Relaxed structures from a DFT study of the etch step (*Si)Si(OH)3 + H2O(g) → *SiH + Si(OH)4(g) (H2O breaking the last Si-Si back bond; once the site has reacted with 2 H2O) on Si0.5Ge0.5(100)-(2×1), with one H on each dimer atom

They can include metastable forms, forms that only their symmetry keeps from distorting, and reference structures, such as a clean host or a free molecule. Many lattices were held, and may come from another functional. Learned potentials proposed many of the starting structures, and made any amorphous part.

A slab (28 Ge, 28 H, 3 O and 28 Si atoms), relaxed in r2SCAN+rVV10 with the first 32 atoms held:
87
Lattice="11.0667 0 0 0 11.0667 0 0 0 27.5" pbc="T T F"
H 3.598 0.842 6.015
H 9.121 0.841 6.005
H 4.704 1.916 6.021
H 10.257 1.954 6.036
H 0.807 3.582 6.037
H 6.372 3.599 6.017
H 1.93 4.685 6.029
H 7.483 4.721 6.046
H 9.133 6.326 6.044
H 3.584 6.371 6
H 4.724 7.489 6.036
H 10.237 7.505 6.044
H 0.831 9.102 6.049
H 6.342 9.119 6.042
H 1.928 10.234 6.017
H 7.467 10.225 6.018
Ge 2.767 0 6.959
Ge 8.3 0 6.959
Si 0 2.767 6.959
Ge 5.533 2.767 6.959
Ge 2.767 5.533 6.959
Si 8.3 5.533 6.959
Si 0 8.3 6.959
Si 5.533 8.3 6.959
Si 1.383 1.383 8.343
Ge 6.917 1.383 8.343
Si 4.15 4.15 8.343
Ge 9.683 4.15 8.343
Si 1.383 6.917 8.343
Si 6.917 6.917 8.343
Ge 4.15 9.683 8.343
Ge 9.683 9.683 8.343
Si 2.725 2.799 9.671
Si 0.043 5.542 9.725
Ge 5.529 5.534 9.722
Si 8.284 8.291 9.692
Si 5.551 11.047 9.698
Ge 11.06 0.046 9.767
Ge 8.334 2.732 9.789
Ge 2.742 8.276 9.751
Ge 4.14 1.382 10.98
Si 1.349 4.113 11.111
Si 6.943 4.168 11.052
Ge 9.712 6.971 11.08
Si 1.4 9.718 11.076
Ge 6.909 9.66 11.121
Si 9.702 1.381 11.244
Ge 4.147 6.911 11.226
Si 8.293 5.538 12.349
Si 2.806 11.038 12.349
Ge 5.532 2.79 12.367
Ge 0.031 8.444 12.536
Si 0.033 2.754 12.568
Ge 2.694 5.464 12.6
Si 5.569 8.302 12.593
Ge 8.288 11.039 12.625
Si 1.508 1.303 13.754
Si 6.937 6.779 13.804
Si 4.153 9.759 13.808
Ge 6.811 1.438 13.933
Ge 9.629 4.22 13.851
Ge 4.176 4.049 13.951
Ge 1.301 6.947 13.977
Si 9.631 9.641 14.041
H 0.763 0.232 14.468
Si 5.002 0.443 15.126
Ge 7.739 3.34 15.144
Si 6.007 5.063 15.097
Ge 8.711 7.688 15.101
Ge 3.243 2.142 15.164
Si 10.501 6.023 15.158
Ge 2.875 8.322 15.222
O 10.284 1.36 15.897
H 3.851 7.418 16.008
Si 9.905 10.836 16.051
H 2.176 9.173 16.313
H 5.351 0.014 16.51
H 9.757 1.935 16.468
H 5.696 5.5 16.489
H 2.794 2.496 16.597
H 8.116 3.037 16.62
H 10.811 5.625 16.562
H 8.258 7.989 16.555
O 8.4 10.883 16.712
H 0.657 9.734 16.821
H 8.057 10.05 17.051
O 10.85 10.028 17.109

A slab (28 Ge, 30 H, 4 O and 28 Si atoms), relaxed in r2SCAN+rVV10 with the first 32 atoms held:
90
Lattice="11.0667 0 0 0 11.0667 0 0 0 27.5" pbc="T T F"
H 3.598 0.842 6.015
H 9.121 0.841 6.005
H 4.704 1.916 6.021
H 10.257 1.954 6.036
H 0.807 3.582 6.037
H 6.372 3.599 6.017
H 1.93 4.685 6.029
H 7.483 4.721 6.046
H 9.133 6.326 6.044
H 3.584 6.371 6
H 4.724 7.489 6.036
H 10.237 7.505 6.044
H 0.831 9.102 6.049
H 6.342 9.119 6.042
H 1.928 10.234 6.017
H 7.467 10.225 6.018
Ge 2.767 0 6.959
Ge 8.3 0 6.959
Si 0 2.767 6.959
Ge 5.533 2.767 6.959
Ge 2.767 5.533 6.959
Si 8.3 5.533 6.959
Si 0 8.3 6.959
Si 5.533 8.3 6.959
Si 1.383 1.383 8.343
Ge 6.917 1.383 8.343
Si 4.15 4.15 8.343
Ge 9.683 4.15 8.343
Si 1.383 6.917 8.343
Si 6.917 6.917 8.343
Ge 4.15 9.683 8.343
Ge 9.683 9.683 8.343
Si 2.724 2.8 9.671
Si 0.042 5.544 9.725
Ge 5.529 5.534 9.721
Si 8.282 8.293 9.692
Si 5.552 11.047 9.698
Ge 11.06 0.046 9.767
Ge 8.333 2.731 9.788
Ge 2.742 8.276 9.751
Ge 4.141 1.384 10.979
Si 1.348 4.114 11.111
Si 6.942 4.168 11.051
Ge 9.711 6.976 11.081
Si 1.401 9.719 11.076
Ge 6.908 9.66 11.123
Si 9.701 1.38 11.244
Ge 4.147 6.911 11.226
Si 8.293 5.537 12.345
Si 2.81 11.039 12.346
Ge 5.532 2.792 12.368
Ge 0.026 8.453 12.538
Si 0.033 2.752 12.566
Ge 2.693 5.465 12.6
Si 5.567 8.302 12.594
Ge 8.285 11.042 12.628
Si 1.508 1.3 13.749
Ge 9.628 4.218 13.848
Si 6.937 6.777 13.797
Si 4.153 9.761 13.811
Ge 6.806 1.439 13.936
Ge 4.174 4.048 13.953
Ge 1.295 6.948 13.973
Si 9.622 9.646 14.051
H 0.765 0.219 14.451
Si 5.001 0.442 15.135
Ge 7.739 3.34 15.144
Si 6.007 5.065 15.096
Ge 8.703 7.69 15.099
Ge 3.239 2.14 15.164
Si 10.493 6.027 15.151
Ge 2.859 8.332 15.222
O 10.323 1.361 15.886
H 3.82 7.443 16.042
Si 9.881 10.853 16.06
H 2.14 9.201 16.29
H 5.351 0.017 16.519
H 9.808 1.95 16.454
H 5.704 5.513 16.488
H 8.247 7.983 16.546
H 2.784 2.496 16.595
H 8.125 3.038 16.618
H 10.805 5.629 16.556
O 8.4 10.885 16.74
H 0.657 9.772 16.842
O 10.836 10.03 17.128
H 8.267 10.27 17.492
H 9.685 9.263 18.557
H 8.528 8.321 18.925
O 8.782 9.249 18.916

A slab (28 Ge, 30 H, 4 O and 28 Si atoms), relaxed in r2SCAN+rVV10 with the first 32 atoms held:
90
Lattice="11.0667 0 0 0 11.0667 0 0 0 27.5" pbc="T T F"
H 3.598 0.842 6.015
H 9.121 0.841 6.005
H 4.704 1.916 6.021
H 10.257 1.954 6.036
H 0.807 3.582 6.037
H 6.372 3.599 6.017
H 1.93 4.685 6.029
H 7.483 4.721 6.046
H 9.133 6.326 6.044
H 3.584 6.371 6
H 4.724 7.489 6.036
H 10.237 7.505 6.044
H 0.831 9.102 6.049
H 6.342 9.119 6.042
H 1.928 10.234 6.017
H 7.467 10.225 6.018
Ge 2.767 0 6.959
Ge 8.3 0 6.959
Si 0 2.767 6.959
Ge 5.533 2.767 6.959
Ge 2.767 5.533 6.959
Si 8.3 5.533 6.959
Si 0 8.3 6.959
Si 5.533 8.3 6.959
Si 1.383 1.383 8.343
Ge 6.917 1.383 8.343
Si 4.15 4.15 8.343
Ge 9.683 4.15 8.343
Si 1.383 6.917 8.343
Si 6.917 6.917 8.343
Ge 4.15 9.683 8.343
Ge 9.683 9.683 8.343
Si 2.723 2.801 9.67
Si 0.038 5.549 9.723
Ge 5.527 5.535 9.721
Si 8.283 8.293 9.693
Si 5.553 11.046 9.698
Ge 11.061 0.042 9.768
Ge 8.333 2.731 9.791
Ge 2.745 8.273 9.752
Ge 4.141 1.382 10.977
Si 1.347 4.122 11.103
Si 6.941 4.171 11.051
Ge 9.71 6.976 11.085
Si 1.394 9.707 11.078
Ge 6.91 9.66 11.124
Si 9.698 1.372 11.244
Ge 4.152 6.911 11.232
Si 8.285 5.543 12.348
Si 2.82 11.015 12.338
Ge 5.529 2.793 12.365
Si 0.024 2.763 12.548
Ge 2.685 5.473 12.599
Si 5.579 8.299 12.601
Ge 0.032 8.439 12.554
Ge 8.286 11.033 12.638
Si 1.527 1.316 13.703
Ge 9.622 4.225 13.839
Si 6.955 6.79 13.821
Si 4.153 9.743 13.817
Ge 6.809 1.448 13.935
Ge 4.181 4.067 13.941
Ge 1.298 6.939 14.001
Si 9.627 9.63 14.064
H 0.764 0.282 14.462
Si 4.997 0.442 15.119
Ge 3.25 2.152 15.14
Si 6.011 5.067 15.093
Ge 7.746 3.346 15.156
Si 10.506 5.996 15.174
Ge 8.726 7.678 15.153
Ge 2.864 8.324 15.242
O 10.147 1.494 15.881
H 11.046 1.81 16.015
Si 9.912 10.936 16.009
H 3.832 7.449 16.064
H 2.16 9.219 16.289
H 5.336 0.036 16.514
H 5.684 5.5 16.483
H 10.812 5.473 16.531
H 2.76 2.489 16.57
H 8.082 3.054 16.637
H 8.274 7.987 16.594
H 0.759 9.973 16.713
O 8.413 10.81 16.661
H 8.043 0.568 16.996
O 10.991 10.308 17.075
O 0.273 7.687 17.935
H 10.916 8.558 17.951
H 10.76 7.112 18.444

A slab (28 Ge, 30 H, 4 O and 28 Si atoms), relaxed in r2SCAN+rVV10 with the first 32 atoms held:
90
Lattice="11.0667 0 0 0 11.0667 0 0 0 27.5" pbc="T T F"
H 3.598 0.842 6.015
H 9.121 0.841 6.005
H 4.704 1.916 6.021
H 10.257 1.954 6.036
H 0.807 3.582 6.037
H 6.372 3.599 6.017
H 1.93 4.685 6.029
H 7.483 4.721 6.046
H 9.133 6.326 6.044
H 3.584 6.371 6
H 4.724 7.489 6.036
H 10.237 7.505 6.044
H 0.831 9.102 6.049
H 6.342 9.119 6.042
H 1.928 10.234 6.017
H 7.467 10.225 6.018
Ge 2.767 0 6.959
Ge 8.3 0 6.959
Si 0 2.767 6.959
Ge 5.533 2.767 6.959
Ge 2.767 5.533 6.959
Si 8.3 5.533 6.959
Si 0 8.3 6.959
Si 5.533 8.3 6.959
Si 1.383 1.383 8.343
Ge 6.917 1.383 8.343
Si 4.15 4.15 8.343
Ge 9.683 4.15 8.343
Si 1.383 6.917 8.343
Si 6.917 6.917 8.343
Ge 4.15 9.683 8.343
Ge 9.683 9.683 8.343
Si 2.727 2.797 9.674
Si 0.045 5.533 9.7
Ge 5.53 5.536 9.725
Si 8.272 8.295 9.691
Si 5.542 11.048 9.715
Ge 11.064 0.046 9.766
Ge 8.337 2.733 9.79
Ge 2.75 8.28 9.751
Ge 4.104 1.365 11.014
Ge 9.689 6.924 11.031
Si 1.367 4.142 11.094
Si 6.939 4.163 11.054
Si 1.386 9.701 11.075
Ge 6.912 9.667 11.145
Si 9.718 1.392 11.244
Ge 4.158 6.922 11.233
Ge 5.533 2.78 12.364
Si 8.281 5.538 12.357
Si 2.754 11.017 12.403
Si 0.044 2.806 12.538
Ge 0.004 8.364 12.451
Ge 2.71 5.478 12.605
Si 5.568 8.308 12.625
Ge 8.321 11.045 12.637
Si 1.518 1.408 13.767
Si 6.976 6.811 13.836
Si 4.127 9.75 13.85
Ge 6.823 1.436 13.927
Ge 4.227 4.086 13.944
Ge 9.64 4.239 13.853
Ge 1.292 6.95 13.961
Si 9.647 9.545 13.955
H 0.655 0.563 14.638
H 10.493 10.307 14.901
Si 4.998 0.46 15.123
Si 6.053 5.076 15.106
Ge 3.287 2.208 15.162
Ge 7.773 3.327 15.153
Si 10.511 6.033 15.173
Ge 8.737 7.717 15.172
Ge 2.727 8.424 15.259
H 1.844 9.359 16.119
H 0.101 1.141 16.211
H 3.596 7.603 16.237
H 5.358 0.058 16.515
H 5.718 5.492 16.499
H 2.815 2.543 16.591
H 8.171 2.989 16.613
H 10.856 5.606 16.559
H 8.282 8.071 16.595
H 7.874 0.744 16.781
O 8.448 11.041 16.843
O 10.834 1.303 17.101
Si 9.819 0.187 17.711
O 10.431 9.738 17.707
H 0.248 9.633 18.068
O 9.54 0.775 19.205
H 8.978 0.249 19.777

A slab (28 Ge, 30 H, 4 O and 28 Si atoms), relaxed in r2SCAN+rVV10 with the first 32 atoms held:
90
Lattice="11.0667 0 0 0 11.0667 0 0 0 27.5" pbc="T T F"
H 3.598 0.842 6.015
H 9.121 0.841 6.005
H 4.704 1.916 6.021
H 10.257 1.954 6.036
H 0.807 3.582 6.037
H 6.372 3.599 6.017
H 1.93 4.685 6.029
H 7.483 4.721 6.046
H 9.133 6.326 6.044
H 3.584 6.371 6
H 4.724 7.489 6.036
H 10.237 7.505 6.044
H 0.831 9.102 6.049
H 6.342 9.119 6.042
H 1.928 10.234 6.017
H 7.467 10.225 6.018
Ge 2.767 0 6.959
Ge 8.3 0 6.959
Si 0 2.767 6.959
Ge 5.533 2.767 6.959
Ge 2.767 5.533 6.959
Si 8.3 5.533 6.959
Si 0 8.3 6.959
Si 5.533 8.3 6.959
Si 1.383 1.383 8.343
Ge 6.917 1.383 8.343
Si 4.15 4.15 8.343
Ge 9.683 4.15 8.343
Si 1.383 6.917 8.343
Si 6.917 6.917 8.343
Ge 4.15 9.683 8.343
Ge 9.683 9.683 8.343
Si 2.728 2.796 9.677
Si 0.047 5.529 9.7
Ge 5.53 5.536 9.725
Ge 2.75 8.282 9.75
Si 8.272 8.297 9.69
Si 5.536 11.053 9.717
Ge 11.064 0.047 9.767
Ge 8.339 2.734 9.79
Ge 4.102 1.367 11.025
Ge 9.692 6.925 11.026
Si 1.364 4.135 11.1
Si 6.941 4.164 11.054
Si 1.398 9.714 11.075
Ge 6.911 9.673 11.141
Si 9.728 1.403 11.245
Ge 4.156 6.921 11.231
Ge 5.543 2.777 12.368
Si 8.279 5.544 12.354
Ge 0.028 8.354 12.436
Si 2.737 11.039 12.425
Si 0.049 2.805 12.562
Ge 2.711 5.471 12.601
Si 5.557 8.32 12.617
Ge 8.318 11.065 12.626
Si 1.492 1.402 13.826
Si 6.954 6.813 13.822
Si 4.121 9.757 13.847
Ge 6.834 1.444 13.947
Ge 4.229 4.084 13.94
Ge 9.626 4.239 13.852
Si 9.649 9.537 13.906
Ge 1.31 6.953 13.963
H 0.642 0.576 14.713
H 10.489 10.283 14.885
Si 5.013 0.451 15.126
Si 6.045 5.082 15.105
Si 10.504 6.046 15.147
Ge 8.725 7.722 15.132
Ge 3.305 2.199 15.161
Ge 7.766 3.34 15.171
Ge 2.753 8.411 15.269
H 3.659 7.545 16.171
H 1.891 9.306 16.181
H 9.709 10.924 16.411
H 5.365 0.042 16.518
H 5.71 5.512 16.494
H 2.917 2.555 16.614
O 0.055 2.703 16.636
H 8.148 3.038 16.636
H 10.816 5.646 16.555
H 8.305 8.128 16.561
H 10.675 3.533 16.829
O 9.51 0.505 17.096
O 1.001 0.466 17.612
H 1.853 0.911 17.591
Si 10.753 1.431 17.594
O 10.324 2.072 19.029
H 9.844 1.5 19.633

A slab (28 Ge, 30 H, 4 O and 28 Si atoms), relaxed in r2SCAN+rVV10 with the first 32 atoms held:
90
Lattice="11.0667 0 0 0 11.0667 0 0 0 27.5" pbc="T T F"
H 3.598 0.842 6.015
H 9.121 0.841 6.005
H 4.704 1.916 6.021
H 10.257 1.954 6.036
H 0.807 3.582 6.037
H 6.372 3.599 6.017
H 1.93 4.685 6.029
H 7.483 4.721 6.046
H 9.133 6.326 6.044
H 3.584 6.371 6
H 4.724 7.489 6.036
H 10.237 7.505 6.044
H 0.831 9.102 6.049
H 6.342 9.119 6.042
H 1.928 10.234 6.017
H 7.467 10.225 6.018
Ge 2.767 0 6.959
Ge 8.3 0 6.959
Si 0 2.767 6.959
Ge 5.533 2.767 6.959
Ge 2.767 5.533 6.959
Si 8.3 5.533 6.959
Si 0 8.3 6.959
Si 5.533 8.3 6.959
Si 1.383 1.383 8.343
Ge 6.917 1.383 8.343
Si 4.15 4.15 8.343
Ge 9.683 4.15 8.343
Si 1.383 6.917 8.343
Si 6.917 6.917 8.343
Ge 4.15 9.683 8.343
Ge 9.683 9.683 8.343
Si 2.726 2.799 9.671
Si 0.041 5.545 9.724
Ge 5.529 5.536 9.721
Si 8.284 8.291 9.692
Si 5.55 11.046 9.7
Ge 11.062 0.044 9.768
Ge 8.335 2.73 9.787
Ge 2.742 8.277 9.752
Ge 4.134 1.378 10.984
Si 6.945 4.167 11.048
Si 1.353 4.118 11.107
Ge 9.714 6.974 11.083
Si 1.398 9.715 11.08
Ge 6.908 9.657 11.121
Si 9.702 1.38 11.242
Ge 4.148 6.912 11.227
Si 8.292 5.537 12.346
Ge 5.536 2.787 12.361
Si 2.803 11.031 12.359
Ge 0.034 8.442 12.546
Si 0.035 2.76 12.558
Ge 2.689 5.474 12.6
Si 5.566 8.303 12.597
Ge 8.29 11.034 12.623
Si 1.5 1.309 13.751
Ge 9.637 4.226 13.847
Si 6.938 6.777 13.802
Si 4.14 9.744 13.822
Ge 6.813 1.433 13.926
Ge 4.187 4.06 13.938
Ge 1.314 6.958 13.993
Si 9.631 9.646 14.045
H 0.729 0.272 14.485
Si 4.999 0.441 15.118
Ge 3.251 2.153 15.142
Ge 7.748 3.333 15.132
Si 6.016 5.059 15.099
Ge 8.715 7.682 15.095
Si 10.51 6.026 15.16
Ge 2.874 8.323 15.266
H 3.889 7.386 15.962
Si 9.887 10.753 16.105
O 10.38 1.266 16.198
H 9.662 1.875 16.425
H 2.164 9.134 16.359
H 5.339 0.031 16.513
H 5.711 5.482 16.496
H 8.253 7.984 16.546
H 2.823 2.532 16.581
H 8.145 3.007 16.602
H 10.804 5.619 16.564
O 8.34 10.867 16.664
H 7.878 10.039 16.83
O 10.863 9.829 17.01
H 0.876 1.245 17.531
H 0.429 10.318 17.58
H 2.262 0.792 18.015
O 1.321 0.672 18.176

A slab (28 Ge, 30 H, 4 O and 28 Si atoms), relaxed in r2SCAN+rVV10 with the first 32 atoms held:
90
Lattice="11.0667 0 0 0 11.0667 0 0 0 27.5" pbc="T T F"
H 3.598 0.842 6.015
H 9.121 0.841 6.005
H 4.704 1.916 6.021
H 10.257 1.954 6.036
H 0.807 3.582 6.037
H 6.372 3.599 6.017
H 1.93 4.685 6.029
H 7.483 4.721 6.046
H 9.133 6.326 6.044
H 3.584 6.371 6
H 4.724 7.489 6.036
H 10.237 7.505 6.044
H 0.831 9.102 6.049
H 6.342 9.119 6.042
H 1.928 10.234 6.017
H 7.467 10.225 6.018
Ge 2.767 0 6.959
Ge 8.3 0 6.959
Si 0 2.767 6.959
Ge 5.533 2.767 6.959
Ge 2.767 5.533 6.959
Si 8.3 5.533 6.959
Si 0 8.3 6.959
Si 5.533 8.3 6.959
Si 1.383 1.383 8.343
Ge 6.917 1.383 8.343
Si 4.15 4.15 8.343
Ge 9.683 4.15 8.343
Si 1.383 6.917 8.343
Si 6.917 6.917 8.343
Ge 4.15 9.683 8.343
Ge 9.683 9.683 8.343
Si 2.725 2.8 9.671
Si 0.042 5.544 9.726
Ge 5.529 5.535 9.722
Si 8.283 8.292 9.693
Si 5.553 11.046 9.697
Ge 11.061 0.045 9.768
Ge 8.334 2.731 9.789
Ge 2.742 8.275 9.752
Ge 4.143 1.383 10.978
Si 1.348 4.113 11.111
Si 6.943 4.168 11.051
Ge 9.711 6.974 11.082
Si 1.401 9.718 11.078
Ge 6.908 9.659 11.124
Si 9.701 1.379 11.244
Ge 4.147 6.911 11.227
Si 8.292 5.537 12.347
Si 2.811 11.039 12.346
Ge 5.533 2.789 12.367
Ge 0.029 8.449 12.541
Si 0.033 2.752 12.567
Ge 2.695 5.463 12.6
Si 5.567 8.3 12.596
Ge 8.287 11.039 12.628
Si 1.508 1.3 13.749
Ge 9.625 4.216 13.849
Si 6.937 6.777 13.802
Si 4.153 9.759 13.812
Ge 6.807 1.436 13.936
Ge 4.175 4.044 13.951
Ge 1.298 6.946 13.976
Si 9.623 9.642 14.051
H 0.767 0.217 14.451
Si 5 0.441 15.135
Ge 7.737 3.337 15.146
Si 6.005 5.062 15.096
Ge 8.705 7.689 15.102
Ge 3.239 2.139 15.165
Si 10.494 6.024 15.15
Ge 2.857 8.334 15.224
O 10.318 1.36 15.877
H 3.816 7.451 16.055
Si 9.872 10.854 16.056
H 2.13 9.208 16.283
H 9.805 1.953 16.443
H 5.349 0.015 16.519
H 5.695 5.501 16.488
H 2.788 2.499 16.597
H 8.121 3.033 16.62
H 10.805 5.625 16.556
H 8.251 7.983 16.55
O 8.386 10.89 16.725
H 0.642 9.778 16.857
O 10.819 10.036 17.135
H 8.25 10.286 17.485
H 9.659 9.301 18.577
H 8.496 8.362 18.933
O 8.751 9.29 18.923

A slab (28 Ge, 30 H, 4 O and 28 Si atoms), relaxed in r2SCAN+rVV10 with the first 32 atoms held:
90
Lattice="11.0667 0 0 0 11.0667 0 0 0 27.5" pbc="T T F"
H 3.598 0.842 6.015
H 9.121 0.841 6.005
H 4.704 1.916 6.021
H 10.257 1.954 6.036
H 0.807 3.582 6.037
H 6.372 3.599 6.017
H 1.93 4.685 6.029
H 7.483 4.721 6.046
H 9.133 6.326 6.044
H 3.584 6.371 6
H 4.724 7.489 6.036
H 10.237 7.505 6.044
H 0.831 9.102 6.049
H 6.342 9.119 6.042
H 1.928 10.234 6.017
H 7.467 10.225 6.018
Ge 2.767 0 6.959
Ge 8.3 0 6.959
Si 0 2.767 6.959
Ge 5.533 2.767 6.959
Ge 2.767 5.533 6.959
Si 8.3 5.533 6.959
Si 0 8.3 6.959
Si 5.533 8.3 6.959
Si 1.383 1.383 8.343
Ge 6.917 1.383 8.343
Si 4.15 4.15 8.343
Ge 9.683 4.15 8.343
Si 1.383 6.917 8.343
Si 6.917 6.917 8.343
Ge 4.15 9.683 8.343
Ge 9.683 9.683 8.343
Si 2.725 2.799 9.67
Si 0.041 5.547 9.724
Ge 5.53 5.535 9.721
Si 8.282 8.291 9.696
Si 5.552 11.045 9.702
Ge 11.059 0.045 9.767
Ge 8.336 2.728 9.786
Ge 2.741 8.277 9.751
Ge 4.137 1.38 10.982
Si 6.945 4.164 11.046
Si 1.351 4.121 11.104
Ge 9.709 6.969 11.086
Si 1.395 9.715 11.077
Ge 6.911 9.658 11.132
Si 9.7 1.378 11.245
Ge 4.148 6.912 11.223
Si 2.799 11.035 12.35
Ge 5.543 2.781 12.362
Si 8.294 5.523 12.352
Ge 0.034 8.439 12.543
Si 0.032 2.765 12.552
Ge 2.701 5.464 12.595
Si 5.562 8.299 12.601
Ge 8.295 11.034 12.64
Si 1.494 1.314 13.738
Si 6.924 6.756 13.799
Si 4.132 9.749 13.816
Ge 6.817 1.44 13.942
Ge 4.196 4.053 13.935
Ge 9.619 4.197 13.861
Ge 1.314 6.943 13.975
Si 9.646 9.643 14.066
H 0.696 0.292 14.462
Si 4.983 0.449 15.111
Ge 3.236 2.161 15.138
Si 6.026 5.035 15.109
Si 10.514 6.005 15.143
Ge 8.713 7.661 15.068
Ge 7.764 3.305 15.195
Ge 2.809 8.373 15.251
H 3.765 7.517 16.113
H 1.992 9.249 16.224
Si 9.801 10.738 16.163
O 10.423 1.157 16.319
H 5.308 0.026 16.507
H 5.688 5.494 16.488
H 8.272 7.969 16.534
H 7.65 10.152 16.488
H 2.813 2.546 16.572
H 8.153 2.986 16.648
H 10.81 5.64 16.56
O 8.215 10.928 16.55
H 0.199 1.193 16.821
H 10.352 8.867 17.322
O 10.614 9.79 17.253
H 2.394 0.478 17.694
O 1.479 0.599 17.967
H 1.086 10.778 17.977

A slab (28 Ge, 30 H, 4 O and 28 Si atoms), relaxed in r2SCAN+rVV10 with the first 32 atoms held:
90
Lattice="11.0667 0 0 0 11.0667 0 0 0 27.5" pbc="T T F"
H 3.598 0.842 6.015
H 9.121 0.841 6.005
H 4.704 1.916 6.021
H 10.257 1.954 6.036
H 0.807 3.582 6.037
H 6.372 3.599 6.017
H 1.93 4.685 6.029
H 7.483 4.721 6.046
H 9.133 6.326 6.044
H 3.584 6.371 6
H 4.724 7.489 6.036
H 10.237 7.505 6.044
H 0.831 9.102 6.049
H 6.342 9.119 6.042
H 1.928 10.234 6.017
H 7.467 10.225 6.018
Ge 2.767 0 6.959
Ge 8.3 0 6.959
Si 0 2.767 6.959
Ge 5.533 2.767 6.959
Ge 2.767 5.533 6.959
Si 8.3 5.533 6.959
Si 0 8.3 6.959
Si 5.533 8.3 6.959
Si 1.383 1.383 8.343
Ge 6.917 1.383 8.343
Si 4.15 4.15 8.343
Ge 9.683 4.15 8.343
Si 1.383 6.917 8.343
Si 6.917 6.917 8.343
Ge 4.15 9.683 8.343
Ge 9.683 9.683 8.343
Si 2.725 2.799 9.671
Si 0.041 5.545 9.724
Ge 5.528 5.536 9.721
Si 8.283 8.291 9.693
Si 5.55 11.046 9.699
Ge 11.061 0.045 9.767
Ge 8.335 2.731 9.787
Ge 2.742 8.277 9.752
Ge 4.134 1.377 10.983
Si 6.945 4.168 11.047
Si 1.352 4.119 11.108
Ge 9.714 6.975 11.083
Si 1.397 9.716 11.08
Ge 6.907 9.658 11.122
Si 9.702 1.381 11.242
Ge 4.147 6.912 11.227
Si 8.292 5.538 12.346
Ge 5.535 2.788 12.358
Si 2.801 11.032 12.358
Ge 0.033 8.444 12.546
Si 0.034 2.76 12.559
Ge 2.687 5.474 12.6
Si 5.565 8.303 12.596
Ge 8.289 11.036 12.623
Si 1.499 1.309 13.752
Ge 9.636 4.228 13.847
Si 6.937 6.778 13.801
Si 4.139 9.744 13.821
Ge 6.81 1.435 13.926
Ge 4.186 4.059 13.935
Ge 1.312 6.959 13.992
Si 9.63 9.648 14.046
H 0.729 0.272 14.486
Si 4.997 0.441 15.117
Ge 3.251 2.153 15.14
Ge 7.744 3.337 15.131
Si 6.012 5.062 15.096
Ge 8.712 7.685 15.094
Si 10.508 6.028 15.16
Ge 2.868 8.328 15.264
H 3.876 7.398 15.979
Si 9.886 10.764 16.102
O 10.373 1.279 16.184
H 2.143 9.147 16.342
H 9.654 1.885 16.415
H 5.338 0.032 16.512
H 5.704 5.487 16.492
H 8.251 7.986 16.547
H 2.825 2.536 16.579
H 8.14 3.011 16.602
H 10.802 5.622 16.564
O 8.337 10.875 16.657
H 7.879 10.045 16.827
O 10.863 9.85 17.015
H 0.859 1.275 17.534
H 0.422 10.345 17.587
H 2.244 0.835 18.032
O 1.303 0.708 18.186
